r²SCAN run on amorphous-phase InGaZnO₄, O atom (bonded to 1 In, 1 Ga and 1 Zn; to 1 In, 2 Ga and 1 Zn without the defect; 3.63 Å from the defect) at interstitial H (charge +1; as a hydroxyl; nearest metals Zn at 2.5 Å, Ga at 2.5 Å, In at 2.6 Å, Zn at 2.6 Å and In at 2.9 Å) (remark: not checked against measurements; a learned potential made the glass; includes a lasting rearrangement of the glass; without the cell's charged background, about 0.2 eV higher per unit of positive charge; with the core hole its sign may differ) finished: O 1s binding energy shift without final-state effects, relative to the O average in the defect-free film = -0.47 eV, O 1s binding energy shift without final-state effects, relative to the same atom in the absence of the defect = -0.22 eV
rev-vdW-DF2//r2SCAN+rVV10 run on amorphous SiO₂ surface with an OH density of 4.1 nm⁻², reaction [CH3O3S]* + Hf(NMe2)4 → NMe2* + [CH3O3S]Hf(NMe2)3 (Hf(NMe2)4 = tetrakis(dimethylamido)hafnium) at a full inhibitor layer of methanesulfonic acid (bound by MeSO3H + OH* → CH3SO3* + H2O; 3.4 per nm²), less one molecule per cell,, 1.45 nm² periodic slab model (remark: not checked against measurements; one patch of a glass that a learned potential made; the separated products may be too high; the slab has a lower form) finished: ΔEr for non-interacting reactants going to non-interacting products = -0.69 eV
HSE run on monoclinic HfO₂ (space group P2₁/c), In–vacancy defect pair (In_Hf–V_O), charge 0, spin 1/2, on the O site with 3 Hf at a mean 2.08 Å, about C1 symmetry, nucleus: O with 2 Hf at 1.99 to 2.03 Å and 1 In at 2.21 Å, 2.21 Å from the atom with the most spin (remark: this charge is never the stable one) finished: ¹⁷O A-tensor eigenvalue of smallest magnitude = -26.4 MHz, ¹⁷O principal hyperfine coupling constant (middle by magnitude) = -26.5 MHz, ¹⁷O principal hyperfine coupling constant (largest in magnitude) = -63.3 MHz, core-polarization contribution to the ¹⁷O isotropic hyperfine coupling constant = 9.97 MHz
r2SCAN ΔSCF run on diamond cubic Si, Zn–F defect pair (Zn_Si–Fᵢ), charge -1, atom: Si with 3 Si at 2.31 to 2.34 Å, 1 Zn at 2.33 Å and 1 F at 2.94 Å, 2.3 Å from the defect (remark: such values missed their lab check; one k-point can split like atoms by about 0.3 eV; the frozen core may make Si's shifts 10 to 20% too large) finished: Si 2p binding energy shift with respect to the pristine bulk = -1.10 eV, initial-state term of ΔEB(Si 2p) (defective minus perfect crystal) = -1.05 eV, ΔEB(Si 2p) due to final-state effects (vs. the pristine host) = -0.05 eV
PBE0-D3(BJ)/SMD//B3LYP-D4 with no outer waters run on the aqueous conversion of [InCl2(H2O)4]⁺ (octahedral, singlet) to [InCl2(H2O)5]⁺ (pentagonal bipyramidal, singlet), balanced by liquid water (remark: not checked against measurements) finished: ΔG° at 25 °C = 25.9 kJ mol⁻¹
r2SCAN+rVV10 run on ZrCp(NMe2)3 adsorbed on β-Si3N4(0001) with 6.0 OH and 6.0 NH per nm², coverage 0.67 per nm², intact (remark: the surface is metastable, as it has a lower form; at best metastable, as a reacted form is lower in r2SCAN+rVV10) finished: surface distortion energy = 0.15 eV, deformation energy of the adsorbate = 0.02 eV, E_int between the deformed adsorbate and surface = -0.91 eV, non-local van der Waals contribution to the adsorption energy = -0.57 eV
GGA-PBEsol run on one Ru adatom at the triangular-microfaceted B step of the Ir(111) surface (remark: functionals disagree on its spin) finished: E_step − E_terrace (adatom at the lower step edge) = -1.080 eV
harmonic transition-state theory on RPBE//rev-vdW-DF2 run on the reaction O2* → 2 O* on Ru(0001) precovered with 1.9 acac per nm², 1.59 nm² cell, acac: acetylacetonate (remark: any barrier to entering the layer is left out; no saddle, as the path falls straight to the products) finished: log10 of the probability of reaction per impinging gas molecule at 300 °C, provided the layer does not block it = 0.0
RPBE//r2SCAN+rVV10 run on bare Mo(110) surface, reaction SiH2(NEt2)2 → SiH(NEt2)2* + H* (SiH2(NEt2)2 = bis(diethylamino)silane), 1.12 nm² periodic slab model (remark: not checked against measurements) finished: reaction energy to the adsorbed products, relative to the separated reactants = -1.22 eV
scalar-relativistic r2SCAN run on isolated neutral La–Ta atom pair, lowest-lying state found, rV(r)/(Z_1Z_2) in atomic units (remark: not checked against measurements) finished: φ(r = 0.9 Å) = 0.00723, φ(r = 1 Å) = 0.00504
B2GP-PLYP-D3(BJ)//ωB97X-D3(BJ) run on gas-phase dissociation BMe2(OEt) → BMe2 + OEt (remark: not checked against measurements; a structure keeps a stray imaginary mode) finished: bond dissociation energy (BDE) at 0 K = 5.80 eV
HSE run on O_i defect in amorphous In-Ga-Zn oxide, cation ratio In:Ga:Zn = 1:3:6, at a site where it rests at charge 0 as a peroxide ion, with O bonded to Ga at 1.95 Å, Zn at 2.00 Å, Zn at 2.23 Å, and O bonded to In at 2.31 Å, In at 2.36 Å (remark: a learned potential made the glass; not checked against measurements, and a related check on crystals missed; the RPA puts such levels lower in energy; one site in one model; includes a lasting rearrangement of the glass) finished: (0/2−) transition level below the conduction band = 1.21 eV
PBEsol + Boltzmann transport with a constant mean free path run on orthorhombic YIrGe (space group Pnma), DFT-r2SCAN optimised structure, b0 < a0 < c0 (remark: not checked against measurements) finished: transverse Lorentz-force magnetoresistance Δρ/ρ (mean over three axes, B × MFP = 100 T nm) = 0.57 %, transverse Lorentz-force magnetoresistance Δρ/ρ (mean over three axes, B × MFP = 1000 T nm) = 25 %, relative resistivity change from orbital motion in a longitudinal magnetic field, averaged over three axes at Bℓ = 100 T nm = 0.33 %, relative resistivity change from orbital motion in a longitudinal magnetic field, averaged over three axes at Bℓ = 1000 T nm = 12 %
GGA-PBEsol run on vacancy-compensated antipolar Pbca-ZrO₂ (12.5 cation% La, 6.25 cation% Ce, 3.12% of O sites vacant), zero stress, one Zr₂₆La₄Ce₂O₆₂ special quasirandom structure (SQS) (remark: not checked against measurements; the antipolar phase is strongly distorted) finished: pseudocubic short-axis length = 5.155 Å, pseudocubic lattice parameter bpc, with apc ≤ bpc ≤ cpc = 5.181 Å, longest pseudocubic axis = 5.270 Å
transition-state theory on ωB97M-V//PBE0-D3(BJ) run on gas-phase reaction Ge(hmds)2 + H2O → Ge(hmds)(OH) + SiMe3(NHSiMe3), hmds: bis(trimethylsilyl)amido (remark: not checked against measurements; the barrier from the reactants' complex may be much higher) finished: log10(k′/s⁻¹), with k′ the pseudo-first-order rate constant at 100 Pa co-reactant and 200 °C = -0.1, log10(k′/s⁻¹), with k′ the pseudo-first-order rate constant at 100 Pa co-reactant and 300 °C = 0.2, log10(k′/s⁻¹), with k′ the pseudo-first-order rate constant at 100 Pa co-reactant and 400 °C = 0.5
GGA-PBEsol run on a 4-atom Ru cluster on monolayer MoS2, lowest form found, unreacted with the surface (remark: the same calculation in r2SCAN+rVV10 missed its lab check; rests on an intact structure that is metastable against reacting with the surface) finished: splitting energy into 2-atom + 2-atom adsorbed clusters = 2.67 eV
transition-state theory on r2SCAN+rVV10 run on amorphous Al₂O₃ surface with an OH density of 7.2 nm⁻², reaction HfCp2Cl2 → Hf(C5H5)2Cl* + Cl* (HfCp2Cl2 = dichlorobis(cyclopentadienyl)hafnium), cell footprint 1.11 nm², gas pressure set to 10 Pa (remark: this method missed its lab check on sticking probabilities; one patch of a glass that a learned potential made; the product can fall back, so it assumes a further step that takes 1 s; the product isn't quite the equation's; the slab has a lower form) finished: log10 of the net turnover frequency in s⁻¹ at 150 °C, neglecting competing reactions = 1.0, log10 of the net turnover frequency in s⁻¹ at 250 °C, neglecting competing reactions = -1.2, log10 of the net turnover frequency in s⁻¹ at 350 °C, neglecting competing reactions = -3.4, log10 of the net turnover frequency in s⁻¹ at 450 °C, neglecting competing reactions = -4.9
transition-state theory on optB88-vdW//r2SCAN+rVV10 run on bare W(110) surface, HfCl4 adsorbed, cell footprint 1.13 nm², gas pressure set to 10 Pa (remark: not checked against measurements) finished: log₁₀ of the equilibrium fractional surface coverage of the undissociated molecule at 250 °C, reactions excluded = 0.0
PBEsol on r2SCAN+rVV10 geometries run on isolated slab with 8 metal-atom layers built from bulk ferroelectric Pca21 ZrO₂ in the (101) orientation, polar axis [001], H₂O-covered surfaces (2 H₂O/37 Å² each) (remark: not checked against measurements) finished: bulk energy of the parent phase with respect to monoclinic P21/c bulk = 52.3 meV per cation
scalar-relativistic r2SCAN run on isolated neutral Y–Sn atom pair, lowest-lying state found, rV(r)/(Z_1Z_2) in atomic units (remark: not checked against measurements) finished: φ(r = 1.3 Å) = 0.00333, φ(r = 1.4 Å) = 0.00245, φ(r = 1.5 Å) = 0.00179, φ(r = 1.6 Å) = 0.00128, φ(r = 1.8 Å) = 0.000611, φ(r = 2 Å) = 0.000233
r2SCAN+rVV10 run on C₂F₄/Cu(111), clean surface, intact molecule, surface coverage 1.14 nm^-2 finished: net atoms-in-molecules (Bader) charge on the adsorbate = -0.78 e, adsorption-induced work function change = 0.68 eV
HSE run on B4 ZnO, Mg–vacancy defect pair (Mg_Zn–V_Zn), charge +1, spin 3/2, about Cs symmetry, nucleus: Mg with 4 O at 1.92 to 1.98 Å, part of the defect, 4.74 Å from the atom with the most spin finished: CQ(²⁵Mg) = -4.50 MHz, EFG asymmetry parameter η = 0.43, spin density integrated over the atom's Voronoi cell = -0.002 electrons
PBEsol ΔSCF on r2SCAN geometries run on amorphous HfO₂ capacitor with TiN(001) electrodes and 5.2 excess O atoms per nm², Ti atom (bonded to 5 N at 2.05 to 2.16 Å and 1 Cl at 2.43 Å; bonded to the added Cl; in the electrode's outer plane) at interstitial Cl (2.3 Å into the amorphous HfO2 from the electrode's outer plane) in a stack (remark: atoms' shifts narrowly missed their lab check; one small model of the interface; the stack has a lower, rebuilt form; includes a wider rearrangement of the stack) finished: ΔEB(Ti 2p) relative to the same atom in the defect-free system = -0.20 eV, Ti 2p initial-state shift referenced to the same atom without the defect = 0.17 eV, final-state term of ΔEB(Ti 2p) relative to the same atom in the defect-free model = -0.37 eV